{"compound": "half-Heusler NdPdBi(100) on a tetragonal BPO4(100) substrate", "method": "r2SCAN+rVV10 with HSE06 band edges", "remark": "4f levels left out", "valence offset (film less substrate) [eV]": 6.18, "conduction offset (film less substrate) [eV]": -3.25}
{"compound": "tetragonal CdZnTe2(100) [zincblende (110)] on a cubic CdTe(110) substrate", "method": "r2SCAN+rVV10 with HSE06 band edges", "valence offset (film less substrate) [eV]": 0.0826, "conduction offset (film less substrate) [eV]": 0.321}
{"compound": "fcc Pb(100) on rhombohedral MgCN2(01-12)", "method": "r2SCAN+rVV10", "shortest distance across [Å]": 3.01, "interface dipole [eV]": 0.329}
{"compound": "vertical CdI2/PtS2 heterostructure of monolayers", "method": "HSE06 with r2SCAN's spin-orbit shift", "theoretical lower sheet's gap [eV]": 2.62, "theoretical upper sheet's gap [eV]": 3.12}
{"compound": "silicon dioxide (SiO2)", "space_group": "I-42d, no. 122", "system": "(1 0 0) face", "method": "DFT (r2SCAN)", "remark": "may be polar", "surface energy [J/m2]": 3.25, "measured": "SiO2 (phase not stated): mean surface energy = 0.287 J/m² (surface free energy in vacuo)"}
{"compound": "trigonal CaI2(0001) on a rhombohedral CsICl2(12-32) substrate", "method": "r2SCAN+rVV10 with HSE06 band edges", "valence offset (film less substrate) [eV]": -0.0544, "conduction offset (film less substrate) [eV]": 1.02}
{"compound": "Tm on AlGaSb2(110)", "method": "r2SCAN with HSE06 band edges", "remark": "this method failed a lab check: a barrier's change between two contacts on one III–V crystal; this method failed a lab check: a barrier's change between two nitrides or other such compounds on Si or Ge; 4f levels left out", "electron barrier [eV]": 0.190, "hole barrier [eV]": 0.657}
{"compound": "monoclinic BaTi2O5(10-1) on a tetragonal Th2N2Te(103) substrate", "method": "r2SCAN+rVV10 with HSE06 band edges", "valence offset (film less substrate) [eV]": -2.68, "conduction offset (film less substrate) [eV]": -1.16}
{"compound": "tetragonal TiAl(110) contact to cubic TiNiSn(110)", "method": "r2SCAN+rVV10 with HSE06 band edges", "remark": "this method failed a lab check: a barrier's change between two metals on one substrate", "electron barrier [eV]": 0.0359, "hole barrier [eV]": 0.559}
{"compound": "rutile RuO2(100) on rhombohedral RbLaSe2(10-14)", "method": "r2SCAN+rVV10", "remark": "this method failed a lab check: work of separation", "work of separation [J/m²]": 1.03}
{"compound": "tetragonal V5Si3(110) on tetragonal Ag2BaGeS4(001), fit 2", "method": "r2SCAN+rVV10", "remark": "this method failed a lab check: work of separation", "work of separation [J/m²]": 2.39}
{"compound": "C2/c SrGa4O7(110) on Fm-3m BaO(100)", "method": "r2SCAN+rVV10", "work of separation [J/m²]": 1.47, "shortest distance across [Å]": 1.83, "interface dipole [eV]": 1.62}
{"compound": "L10 MnPt(001) contact to tetragonal Cu2ZnGeSe4(001)", "method": "r2SCAN+rVV10 with HSE06 band edges", "remark": "this method failed a lab check: a barrier's change between two metals on one substrate", "electron barrier [eV]": 0.471, "hole barrier [eV]": 0.325}
{"compound": "trigonal HfTe2(0001) on cubic ZnS(110)", "method": "r2SCAN+rVV10", "shortest distance across [Å]": 3.44, "interface dipole [eV]": -0.0631}
{"compound": "fcc Rh(100) on orthorhombic Gd3NbO7(010)", "method": "r2SCAN+rVV10", "remark": "this method failed a lab check: work of separation", "work of separation [J/m²]": 1.30}
{"compound": "CdS0.25Se0.4375Te0.3125/In0.75Al0.25As0.75Sb0.25 heterojunction on a (110) GaSb substrate", "method": "HSE06 + SOC", "remark": "this method failed a lab check: barrier for electrons", "electron barrier from the first layer into the second [eV]": -0.0429}